1. monoclinic Ba2SrTi3O9 (space group Pm), +1.2% biaxial strain in the (001) plane: GGA-PBEsol E(ε) − E(0) 1.999 meV atom⁻¹, ⟨σ_∥⟩ (tension positive) 2.435 GPa
2. tetragonal ScCuCo2S4 (space group P4/mmm): SevenNet-0 (machine-learned potential) (remark: doubtful: it relaxed to a cell whose proportions differ from the given one's by over 8%) ΔE_f -0.45 eV per atom
3. SiGeC14 (space group Imm2): HSE06@PBE calculated E_g (direct) 2.537 eV
4. orthorhombic GeSi5 (space group Imm2), at 8 GPa: GGA-PBEsol calculated E_gap 0.30 eV
5. LiAg3Al4O8 (space group C2): GGA-PBEsol volume 12.4 Å3/atom
6. orthorhombic indium oxide (space group Pbcn): SevenNet-l3i5 (machine-learned potential) ΔE_f -1.54 eV per atom; vs measured: In2O3 (C-M2O3 type, Ia-3): formation enthalpy -926 kJ/mol (298 K)
7. trigonal MnCoNi (space group P3m1): MEAM (force field) Voigt–Reuss–Hill shear modulus 69.64 GPa, polycrystalline Young's modulus (Hill) 185.2 GPa, c11 291.1 GPa, c12 131.8 GPa, c13 124.8 GPa, c33 291.1 GPa
8. trigonal Ag2PbBiI (space group P3m1): r²SCAN+rVV10 ΔE_f -0.07 eV per atom
9. trigonal HfWSi (space group P3m1): r²SCAN elastic-constant Debye temperature T_D 215.2 K
10. tetragonal Ba2PbSnO6 (space group P4/mmm), +1% uniaxial strain along [110]: r²SCAN average transverse strain -0.220 %
11. cubic PdGeAs (space group F-43m): MACE-MPA-0 (machine-learned potential) (remark: without LO-TO splitting) highest phonon wavenumber at q = 0 (without LO–TO splitting) 128 cm^-1
12. triclinic Li2BiAsF12 (space group P-1), +0.8% biaxial strain in the (001) plane: B3LYP calculated E_g (direct) 5.005 eV
13. germanium selenide, two-dimensional (2D) nanosheet, +1.5% biaxial strain in its plane: HSE VBM depth below vacuum 5.01 eV
14. cubic MnGa2Al (space group Fm-3m), on the lattice of MnPt2Al: GGA-PBE magnetic moment per atom 0.88 μB per atom
15. AgBiCl4, two-dimensional (2D) nanosheet, +4% uniaxial strain along a shortest lattice vector: GGA-PBEsol m_e* 0.52 m_e
16. L12 Ni3Fe, +3% biaxial strain in the (001) plane, other dimensions held: LAK magnetic moment per atom 1.43 μB per atom; vs measured: unstrained Fe0.25Ni0.75 (Pm-3m): saturation moment per atom 1.22 μB (single crystal, 300 K, atomically ordered, volume magnetization)